outward diffusion of Cl at the Co/Si-terminated CoSi(100) surface, 1.3 Cl atoms/nm², from its most stable site 2.15 to 4.3 Å deep to that on the surface by rev-vdW-DF2 (remark: not checked against measurements; metastable, as a structure with a displaced host atom lies over 1 eV lower; a lower route may have been missed; the saddle leads to a state with a displaced host atom; not the effective barrier, as the route passes a lower minimum that would trap the atom) → energy of the saddle point relative to the starting site, without zero-point energy 0.07 eV
outward diffusion of B at the stepped Ru(10-15) surface, 1.0 B atoms/nm², from its most stable site 2.15 to 4.3 Å deep to that up to 2.15 Å deep by r2SCAN+rVV10 on rescaled rev-vdW-DF2 geometries (remark: not checked against measurements; not the effective barrier, as the route passes a lower minimum that would trap the atom) → energy of the saddle point relative to the starting site, without zero-point energy 1.63 eV
outdiffusion of oxygen at the RuAl(100) surface with Al termination, least tightly bound of 7 adsorbed O per cell (9.8 per nm²), returning to its most stable surface site from its most stable site up to 2.15 Å below, with the others kept on the surface by rev-vdW-DF2 (remark: not checked against measurements; the layer reconstructs the surface, and other reconstructions may be lower; metastable, as a structure with a displaced host atom lies lower; a whole plane shifted sideways, so it may depend on the slab's size; a lower minimum on the inner side makes the barrier from there higher; the saddle leads to a state with another adatom moved; not the effective barrier, as the route passes a lower minimum that would trap the atom) → energy of the saddle point relative to the starting site, without zero-point energy 0.07 eV
migration of the O atom deeper into Mo3Si at its Si-terminated (110) surface, oxygen at 1.5 atoms per nm², moving from its lowest energy minimum at depths up to 2.15 Å to its lowest at depths of 2.15 to 4.3 Å by RPBE on rescaled rev-vdW-DF2 geometries (remark: not checked against measurements; not the effective barrier, as the route passes a lower minimum that would trap the atom) → energy of the saddle point relative to the starting site, without zero-point energy 0.67 eV